Calculated properties

| Crystal | Symmetry | System | Theory | ⁶⁷Zn quadrupolar coupling constant CQ [MHz] | Spin-up minus spin-down electron count in the atom's Voronoi cell [electrons] |
|---|---|---|---|---|---|
| InGaZnO4 | P2/m | Os on Ga's site, Ga and Zn ordered in rows, charge +2, spin 1/2, about Cs symmetry, nucleus: Zn with 4 O at 1.92 to 2.05 Å, 3.26 Å from the atom with the most spin, mean of 2 alike | DD-PBE0 on HSE06 geometries | 13.7 | 0.004 |
| zinc oxide | - | Sn-vacancy pair (SnZn–VZn), charge +2, spin 1, about Cs symmetry, nucleus: Zn with 4 O at 1.97 to 1.98 Å, 3.55 Å from the atom with the most spin, mean of 2 alike | DD-PBE0 on HSE06 geometries | -1.76 | -0.001 |